Calculated properties

crystal & symmetry & case & functional & remark & result \\
\hline
gas-phase dissociative electron attachment e⁻ + SbH(NEtMe)2 → Sb(NEtMe)2⁻ + H & - & - & PBE0-D3(BJ)//ωB97X-D3(BJ) & not checked against measurements & thermochemical reaction threshold ΔE(0 K) 1.55 eV \\
Ge (Fd-3m) with O on 1.56% of the Ge sites (6.8×10²⁰ cm⁻³) & - & periodic array of neutral dopants, at the undoped r2SCAN lattice, site symmetry mm2, no spin-orbit coupling, conduction band edge taken at L & LAK on r2SCAN geometries & not checked against measurements; another form is close in energy, and other methods may prefer it & calculated mean energy of the in-gap dopant band (VBM = 0) 0.21 eV; calculated lower edge of the in-gap impurity band relative to the VBM -0.05 eV; calculated upper edge of the in-gap impurity band relative to the VBM 0.48 eV; filling factor of the impurity band within the energy gap 1 %; proportion of the impurity-induced gap states residing on oxygen 3 %; in-gap IB weight on the NN atoms of O 40 % \\
cristobalite-like germanium diselenide & I-42d & strontium on the germanium site & r2SCAN+rVV10 with HSE06 band edges & a charge may not be stable & (2+/1+) defect level above the top of the valence band 0.35 eV; (2+/1+) defect level below the bottom of the conduction band 2.03 eV; (1+/0) defect level above the top of the valence band 0.48 eV; (1+/0) defect level below the bottom of the conduction band 1.89 eV \\
β-Si3N4(0001) with 6.0 NH2 and 6.0 NH per nm² & - & etch step (*N)2(*NH)Si(SH) + HF(g) → (*N)2(*NH)SiF + H2S(g) (HF replacing SH), 1.50 nm² cell & HSE06-D3(BJ)//r2SCAN+rVV10 with a ωB97M-V cluster correction & not checked against measurements & E_ads of the reactant (negative if bound) -0.69 eV \\
reaction Rh(MeCp)(chd)* → Rh(cyclo[C(CH2)CHCHCHCH])(chd)* + H* on Rh(211) precovered with 7.9 NH per nm² & - & 1.78 nm² cell, chd: 1,3-cyclohexadiene & optB88-vdW//rev-vdW-DF2 & the same calculation in rev-vdW-DF2 missed its lab check on clean surfaces' barriers & transition-state energy relative to the adsorbed reactant 1.61 eV; transition-state energy relative to the gas-phase reactant 0.39 eV \\
α-quartz SiO2 & P3221 & P on O's site & HSE & this charge state isn't settled & nearest-neighbor P-O distance (charge state +4) 1.72 Å; magnitude of the P displacement from its lattice site for defect charge +4 1.49 Å \\
the gas-phase protolysis WHCp2(OH) + H2O → WCp2(OH)2 + H2 & - & - & transition-state theory with Eckart tunneling on PW6B95-D3(BJ)//ωB97X-D3(BJ) & the same calculation in ωB97M-V missed its lab check on rates & log10 k_HPL at 100 °C (k in cm³/molecule/s) -40.0; log10 k_HPL at 200 °C (k in cm³/molecule/s) -34.3; log10 k_HPL at 300 °C (k in cm³/molecule/s) -30.5; log10 k_HPL at 400 °C (k in cm³/molecule/s) -27.8 \\
the gas-phase protolysis GeClF3 + HF → GeF4 + HCl & - & - & ωB97M-V//ωB97X-D3(BJ) & this method missed its lab check on activation energies & Δ‡H at 298 K (singlet PES, referenced to separated reactants) 88.6 kJ mol⁻¹ \\
hydroxylated bixbyite In2O3(111) with 3.4 bridging OH/nm² & - & reaction O-In(NMe2)2* + H2O → O-In(NMe2)(OH)* + HNMe2 (co-reactant's ligand exchange; following O-H* + In(NMe2)3 → O-In(NMe2)2* + HNMe2; the grafted In is bonded to two O of the surface), 1.78 nm² cell & RPBE//r2SCAN+rVV10 & not checked against measurements & reactant adsorption energy (negative if bound) -0.65 eV; reaction energy ΔE, separated reactants → separated products -0.41 eV; reaction energy for the lowest-energy site found, between separated reactants and separated products -0.40 eV; E(adsorbed products) − E(separated reactants), before desorption -0.35 eV; ΔE_des of the gaseous product -0.06 eV \\
a 3-atom Pt cluster on Mo(110), with half a layer of O in threefold hollows (2×1) & - & lowest form found, including any reaction with the surface & r2SCAN+rVV10 & this method missed its lab check; it reacts with the surface, and a lower structure may well be missing & E_form per atom (vs. bulk metal) -0.02 eV; E_bind per atom, free-atom reference (positive = stable) 6.13 eV \\
OH-terminated amorphous HfO2 (6.7 OH nm⁻²) & - & intact adsorbed SiH3(NEt2), coverage 0.84 per nm² & r2SCAN on r2SCAN+rVV10 geometries & one small patch, and a learned potential made the glass & ΔE_vac relative to the adsorbate-free surface -0.34 eV \\
dissociation of adsorbed CH2NCH into adsorbed CH2 and HCN on the Al-terminated Ni2Al3(10-11) surface & - & - & optB88-vdW//rev-vdW-DF2 & not checked against measurements & Δ_rE for separately adsorbed species -0.92 eV \\
Ni2Si & Pnma & interstitial Na & PBEsol on r2SCAN geometries & not checked against measurements; the whole cell distorts, so it may depend on the cell's size; it pushes an atom of Ni off its site & heat of solution of Na from bulk sodium 5.64 eV \\
aqueous cleavage of the Hf-O bond of Hf(OH)3-OAl(OH)2(H2O) (a cluster model of doped or mixed HfO2) by F⁻ & - & 3 further explicit waters, etchant at 1 mol/L, a path on which the metal first binds the new group & ωB97M-V/C-PCM//B3LYP-D4 & this method missed its lab check; the metal has fewer neighbors than in many solids, so may react far more easily than its film; the metal may hold too few waters; ωB97M-V's barriers on metals are below measured ones; forms with a further bridge, which can be much lower, were left out & overall free-energy barrier ΔG‡ (25 °C, largest climb from the reactants or any earlier minimum) 51.1 kJ mol⁻¹; log10 of the pseudo-first-order Eyring rate constant per bond in s⁻¹ at 25 °C and 1 mol/L etchant 3.8 \\
Si/Sn co-doped tetragonal ZrO2 (P42/nmc) with 3.12% Si and 3.12% Sn on the cation sites & - & stress-free, one quasi-random Zr30SiSnO64 cell & HSE & the same calculation in r2SCAN+rVV10 missed its lab check & mean static k value at fixed strain 49.9; minimum principal value of the static relative permittivity tensor at fixed strain 19.1; median principal value of the static relative permittivity tensor, constant strain 62.3; largest principal static relative permittivity ε^S 68.3 \\
amorphous In-Zn oxide (In:Zn = 5:1) & - & O atom (neighbours In at 2.11 Å (which has 5 O), In at 2.14 Å (5 O), In at 2.20 Å (5 O); 3.22 Å from the defect) at an O vacancy (charge +2; the missing O was bonded to 3 In; nearest metals In at 2.3 Å, In at 2.5 Å, In at 3.0 Å, In at 3.6 Å and In at 3.7 Å), 1 eV broadening, energy scale calibrated to ZnO's measured peak & r2SCAN with a full core hole & such values missed their lab check; a learned potential made the glass; includes a lasting rearrangement of the glass & energy position of peak 5 of 5 in the O K-edge X-ray absorption near-edge structure 538.6 eV \\
uncovered (111) face of iridium & - & band of the C-H stretch of CH3 bonded to N (the highest in wavenumber of 3 such; 2 modes per cell) at the reacting site before the step NMe2* + H* → HNMe2 (earlier: HNMe2 dissociates at a bond to H), 1.0 nm² cell & rev-vdW-DF2 & - & mean bond distance of the stretching bonds 1.106 Å \\
aqueous ligand substitution [B(H3SiO4)(OH)2] + H4SiO4 → [B(H3SiO4)2(OH)] + H2O & - & ligand, in any protonation state: silicate & r2SCAN-D4/SMD//B3LYP-D4 with no outer waters & not checked against measurements, and ωB97M-V/SMD's mean absolute error on binding constants is 9.3 log units & log K at 25 °C -2.1 \\
fluorite calcium fluoride & - & fluorine interstitial, net spin 1 μB at charge 0 and 0 μB at charge -1 & HISS & - & generalised configuration coordinate offset ΔQ between the 0 and -1 charge states 3.35 amu^½ Å; maximum atomic displacement between charge states 0 and -1 0.35 Å \\
F-43m 3C-SiC with Be impurities filling 6.25% of the Si sites (N_Be = 3.0×10²¹ cm⁻³) & - & periodic array of neutral dopants, at the undoped r2SCAN lattice, site symmetry -43m & r²SCAN & the same calculation in HSE06 missed its lab check; another form is close in energy, and other methods may prefer it & relative change in the optical effective mass due to spin-orbit coupling for the undoped host at the same hole density in the rigid-band approximation 1 % \\
amorphous mixed oxide of indium, gallium and zinc in the atomic proportions 2:1:1 & - & In atom (bonded to 5 O; 3.07 Å from the defect) at an O vacancy with one H 2.6 Å away (charge -1; as H on metal; the missing O was bonded to 3 In; the metals nearest to the vacant site are In at 1.7 Å, In at 1.8 Å, In at 2.3 Å, In at 3.1 Å and Ga at 3.4 Å) & HSE06 on r2SCAN geometries & such values missed their lab check, which had only other elements; a learned potential made the glass; it may ionize in a larger cell; metals trap two of the electrons, and in HSE06 such forms are almost never as stable as charge +1 & ¹¹⁵In NMR quadrupolar coupling parameter C_Q 89 MHz \\
Sn-alloyed polar Pca2₁ ZrO2 with Sn on 6.25% of cation sites & - & (111) film at +2% biaxial strain, one quasi-random Zr30Sn2O64 cell & r2SCAN+rVV10 & - & average dynamical charge of Sn, Born (transverse) 4.52 e; average dynamical charge of Zr, Born (transverse) 5.36 e; average dynamical charge of O, Born (transverse) -2.65 e \\
clean RuO2(110) & - & etch step *Ru + *OH + HBr(g) → *Ru-Br + H2O(g) (HBr turning OH into H2O; once the site has reacted with 1 HBr), 1.18 nm² cell & rev-vdW-DF2//r2SCAN+rVV10 & not checked against measurements; a better way to the gas may need less; its electronic state is in doubt; no saddle was found; r2SCAN+rVV10's magnetism here may be an artefact & max_(i<j) (E_j − E_i) along the reaction path, including desorption 2.15 eV \\
cation-anion co-doped bulk Al0.67Sc0.33N in the graphite-like hexagonal phase (sheets held planar, Zn replacing 2.08% of cations and O replacing 2.08% of anions) & - & stress-free, one quasi-random Al31Sc16ZnN47O cell & HSE06 on r2SCAN+rVV10 geometries & not checked against measurements & highest occupied level relative to that of the wurtzite phase, aligned at the anions 1.12 eV; ΔE_c relative to wurtzite (anion-aligned) -0.54 eV \\